Calculated properties

elementary step SiH$_{2}$I$_{2}$* → SiHI$_{2}$* + H* on the Si termination of TaSi$_{2}$(10$\bar{1}$2) at 6.5 nm⁻² I precoverage, 1.53 nm² cell; RPBE//rev-vdW-DF2 (remark: not checked against measurements; the surface itself rearranges; an adsorbed state may be short-lived; it may split as it lands; the layer rearranges into a higher form than its reference, and a lower one may exist; the search may have missed a lower arrangement of the layer); reaction energy (each species adsorbed separately): 1.78 eV
dissociation of adsorbed CH$_{3}$CHC into adsorbed CH$_{2}$CHC and H on Pt(111); r2SCAN+rVV10//rev-vdW-DF2 (remark: not checked against measurements); reaction energy (each species adsorbed separately): 0.02 eV
hydroxylated anatase-phase TiO$_{2}$ (001), terminal OH site density 4.7 per nm², reaction O-Ti(OiPr)3* → O-Ti(OH)(OiPr)2* + MeCH=CH2 (alkene elimination; following O-H* + Ti(OiPr)4 → O-Ti(OiPr)3* + iPrOH; the grafted Ti is bonded to one O and one OH of the surface), 1.28 nm² cell; RPBE//r2SCAN+rVV10 (remark: not checked against measurements); reaction energy (to the separated products): 0.23 eV; reaction energy (to the separated products, at the best site found): 0.50 eV; reaction energy (to the adsorbed products, before desorption): 0.46 eV; desorption energy of the gaseous product: -0.23 eV
CH$_{3}$C(N)NC* → CH$_{2}$C(N)NC* + H* on Al/Ru-terminated RuAl(110); RPBE//rev-vdW-DF2 (remark: not checked against measurements); reaction energy (each species adsorbed separately): 0.42 eV
elementary step Si$_{3}$H$_{8}$* → SiH$_{3}$SiH$_{2}$SiH$_{2}$* + H* on the Si termination of NiSi$_{2}$(111) at 15.6 nm⁻² Ni precoverage, 1.15 nm² cell; RPBE//rev-vdW-DF2 (remark: not checked against measurements; an adsorbate has partly split; it may split as it lands; an adsorbed state may be short-lived); reaction energy (each species adsorbed separately): -0.55 eV
the reaction Al(CH3)Cl2* → AlCl2* + CH3* on Co(0001); rev-vdW-DF2 (remark: this method puts whole depositions too far uphill; a bond is so stretched that an adsorbate may be little more than its pieces); reaction energy (each species adsorbed separately): 0.09 eV
the reaction NH2* + O* → NH* + OH* on Si/Ti-terminated Ti5Si3(0001); r2SCAN+rVV10//rev-vdW-DF2 (remark: not checked against measurements; run without spin, with rev-vdW-DF2's change with spin added; the program warned about an electronic state; an adsorbed atom has sunk below the surface); reaction energy (each species adsorbed separately): 0.62 eV
Si0.5Ge0.5(100)-(2×1), with one H on each dimer atom, etch step (*Si)SiH3 + *Ge-H → *Si-*Ge + SiH4(g) (SiH4 leaving, with a neighbour's H; once the site has reacted with 2 H2), at the Si that starts bonded to H at 1.48, H at 1.49, H at 1.49 and Si at 2.35 Å, whose 2.35 Å bond breaks, 1.22 nm² cell; HSE06-D3(BJ)//r2SCAN+rVV10 (remark: r2SCAN+rVV10 missed its lab check on desorption; may include the relief of strain in an etched pit; one random arrangement of the alloy); reaction energy (to the separated products): 2.17 eV
reaction MoH2(Cp)* → MoH2* + (Cp)* on Si-terminated Mo5Si3(110); rev-vdW-DF2 (remark: this method puts whole depositions too far uphill); reaction energy (each species adsorbed separately): 2.18 eV
reaction Si3H8* → SiH3SiH2SiH2* + H* on Si-terminated MnP-type RhSi(011) (axes b < a < c) precovered with 4.4 PF3 per nm², 1.58 nm² cell; optB88-vdW//rev-vdW-DF2 (remark: not checked against measurements; it may split as it lands); reaction energy (each species adsorbed separately): -0.29 eV
the reaction NH3* → NH2* + H* on Ru(0001) precovered with 11.8 F per nm², 1.02 nm² cell; rev-vdW-DF2 (remark: not checked against measurements); reaction energy (each species adsorbed separately): 1.66 eV
hydroxylated bixbyite In$_{2}$O$_{3}$(111) bearing 3.4 bridging OH groups per nm², reaction O-H* + SiH2Cl2 → O-SiH2Cl* + HCl (first ligand exchange), 1.78 nm² cell; rev-vdW-DF2//r2SCAN+rVV10 (remark: not checked against measurements; other bonds change too); reaction energy (from the separated reactants to the separated products): -0.47 eV